Calculated properties

NiIrCl6 in C2 | r²SCAN+rVV10 | enthalpy of formation -0.86 eV/atom
Au7Hg in Fm-3m | r²SCAN+rVV10 | enthalpy of formation 0.01 eV/atom
SrMo6Te6 in P-6 | r²SCAN | enthalpy of formation -0.55 eV/atom
RuTaO4 in I4_1md | r²SCANh | enthalpy of formation -2.26 eV/atom
GdCu6O8I in Fm-3m | r²SCAN+U | enthalpy of formation -1.20 eV/atom
Zr5Sb4 in P6_3/mcm | r²SCAN+rVV10 | enthalpy of formation -0.81 eV/atom
half-Heusler MgPdSb in F-43m | r²SCAN | enthalpy of formation -0.67 eV/atom
BaSrLaBiO6 in P-1 | r²SCAN | enthalpy of formation -2.59 eV/atom
rock-salt-derived Mg2NbN3 in C2/m | r²SCAN | enthalpy of formation -1.22 eV/atom
LiCuVO4 in Imma | r²SCAN | enthalpy of formation -2.03 eV/atom
Mg3Cd in Pm-3m | r²SCAN+rVV10 | enthalpy of formation -0.05 eV/atom [lab value: Mg3Cd (P63/mmc): formation enthalpy = -22.6 kJ/mol (298 K)]
RbAlF4 (rubidium tetrafluoroaluminate) in Pmmn | r²SCAN | enthalpy of formation -3.65 eV/atom